Task: estimate the r2SCAN+rVV10 result for Na<sub>2</sub>K<sub>3</sub>RbBr<sub>6</sub> (space group C2/m, #12).
Answer: nearest neighbours (Na–Br) 3.00 Å, nearest neighbours (K–Br) 3.14 Å and nearest neighbours (Rb–Br) 3.28 Å

Q: What does r2SCAN give for Sc<sub>4</sub>GeAsTe<sub>2</sub> (space group P2/m, #10)?
A: The nearest neighbours (Sc–Ge) is 2.70 Å, the nearest neighbours (Sc–As) is 2.73 Å and the nearest neighbours (Sc–Te) is 2.97 Å.

Q: What does r2SCAN give for GaZn<sub>2</sub>Cu<sub>6</sub> (space group C2/m, #12)?
A: The nearest neighbours (Cu–Zn) is 2.48 Å and the nearest neighbours (Cu–Ga) is 2.55 Å.

Task: estimate the r2SCAN result for ZrPa<sub>5</sub> (space group C2/m, #12).
Answer: nearest neighbours (Pa–Pa) 3.12 Å and nearest neighbours (Zr–Zr) 3.18 Å

Task: estimate the r2SCAN result for lanthanum fluoride selenide (LaSeF) (space group P6<sub>3</sub>/mmc, #194).
Answer: nearest neighbours (La–F) 2.44 Å and nearest neighbours (La–Se) 3.19 Å

Task: estimate the r2SCAN+rVV10 result for Na2CuPuCl8 (space group P-1).
Answer: nearest neighbours (Cu–Cl) 2.23 Å, nearest neighbours (Pu–Cl) 2.58 Å and nearest neighbours (Na–Cl) 2.69 Å

Task: estimate the r2SCAN+rVV10 result for Mo<sub>3</sub>WTe<sub>2</sub>Se<sub>6</sub> (space group P3m1, #156).
Answer: nearest neighbours (Mo–Se) 2.54 Å, nearest neighbours (W–Se) 2.54 Å and nearest neighbours (Mo–Te) 2.69 Å

Q: What does r2SCAN give for Nb5Rh4Ir (space group P4/mmm)?
A: The nearest neighbours (Nb–Rh) is 2.78 Å and the nearest neighbours (Nb–Ir) is 2.79 Å.

Q: What does r2SCAN+rVV10 give for CsRb2AsCl6 (space group P21/c)?
A: The nearest neighbours (As–Cl) is 2.50 Å, the nearest neighbours (Rb–Cl) is 3.20 Å and the nearest neighbours (Cs–Cl) is 3.32 Å.

Task: estimate the r2SCAN+rVV10 result for HfSc<sub>2</sub>Sr<sub>3</sub>As<sub>6</sub> (space group C2/m, #12).
Answer: nearest neighbours (Hf–As) 2.73 Å, nearest neighbours (Sc–As) 2.77 Å and nearest neighbours (Sr–As) 3.09 Å

Task: estimate the r2SCAN+U result for PuYbGe<sub>2</sub>O<sub>7</sub> (space group C2, #5).
Answer: nearest neighbours (Ge–O) 1.74 Å, nearest neighbours (Yb–O) 2.24 Å and nearest neighbours (Pu–O) 2.30 Å

Task: estimate the r2SCAN+U result for VIn<sub>2</sub>ScO<sub>6</sub> (space group R3, #146).
Answer: nearest neighbours (V–O) 2.01 Å, nearest neighbours (Sc–O) 2.05 Å and nearest neighbours (In–O) 2.12 Å